First-principles data

4H-SiC (P63mc), Sn on C's site, 4H polytype, hexagonal (h) C site, charge +1, 1 unpaired electron by r²SCAN + T-matrix (remark: not checked against measurements; the defect's scattering is probably a little low; a weak resonance can come from the cell's size; leaves out scattering by the defect's spin or reorientation; rough, as its electronic state depends on the k-points) → phonon frequency at the scattering resonance 3.6 THz